DFT results

[LDA on r2SCAN+rVV10 geometries] free-standing GeO2(001) (α-PbO2-type parent phase, Pbcn, No. 60, thickness of 2 cation layers), indices based on a 4.3 × 5.3 × 4.8 Å unit cell, bare surfaces (remark: not checked against measurements): energy of the crystal that it was cut from relative to the bulk rutile (P42/mnm) phase = 91.3 meV per cation
[r2SCAN+rVV10] isolated TiO2(100) slab of 3 cation layers cleaved from bulk anatase (I41/amd), no adsorbates (remark: not checked against measurements; these methods wrongly put other TiO2 phases below rutile): energy of the crystal that it was cut from relative to the bulk rutile (P42/mnm) phase = -4.3 meV per cation